Computed values

We ran hybrid DFT (HSE06) on a neutral cesium self-interstitial in Cs2NaMnH6 (P-3m1) (60-atom supercell) and found that its net spin moment of the cell is 13 μB and its largest spin moment on one atom is 1.695 μB.

When bismuth replacing tin in berndtite (SnS2) (P-3m1) (1 of 9 replaced) is calculated with r²SCAN+rVV10 (remark: doubtful), the net spin moment of the cell is 0.924 μB.

When vanadium replacing hafnium (site 1 of 2) in ordered Hf0.8Zr0.2S2 (P-3m1) (1 of 12 replaced) is calculated with rVV10, the net spin moment of the cell is 1 μB and the largest spin moment on one atom is 1.073 μB.

When a neutral lutetium vacancy in Lu2Ge2O7 (C2/m) (33-atom supercell) is calculated with r²SCAN+rVV10, the net spin moment of the cell is 3 μB and the largest spin moment on one atom is 0.534 μB.

We ran r²SCAN+rVV10 on Pd substituting for Ni (site 1 of 3) in Mg3Ni5O8 (R-3m) (1 in 10) (remark: not the ground state) and found that its net spin moment of the cell is 16 μB and its largest spin moment on one atom is 1.680 μB.

When gallium replacing silicon in CdSnSiO5 (C2/c) (1 of 4 replaced) is calculated with HLE17, the net spin moment of the cell is 0.997 μB and the largest spin moment on one atom is 0.253 μB.

When manganese replacing indium in InS (Pnnm) (1 of 16 replaced) is calculated with r²SCAN+rVV10 (remark: doubtful: it relaxed to a cell whose proportions differ from the given one's by over 8%), the net spin moment of the cell is 4 μB and the largest spin moment on one atom is 4.085 μB.

When Mg substituting for Li in Li2CuO2 (C2/m) (1 in 12) is calculated with PBEsol+U (remark: doubtful: the moment doesn't fit the electron count, so bands are partly filled on this k-mesh), the net spin moment of the cell is 4.36 μB and the largest spin moment on one atom is 0.576 μB.

We ran r²SCAN+rVV10 on antimony replacing sulfur (site 4 of 4) in MgCd5S6 (R3) (4.17% Sb-doped) and found that its net spin moment of the cell is 1 μB and its largest spin moment on one atom is 0.299 μB.

We ran rVV10 on tin replacing gallium (site 4 of 5) in ordered In0.375Ga0.625Se (P3m1) (1 of 15 replaced) (remark: doubtful) and found that its net spin moment of the cell is 0.333 μB and its largest spin moment on one atom is 0.040 μB.

We ran MS1 on manganese replacing silicon (site 2 of 5) in 15R-SiC (1 of 20 replaced) and found that its net spin moment of the cell is 3.001 μB and its largest spin moment on one atom is 3.025 μB.

We ran r²SCAN+rVV10 on a neutral H vacancy in CoC6N6H3 (P-31m) (32-atom cell) and found that its net spin moment of the cell is 1 μB and its largest spin moment on one atom is 0.227 μB.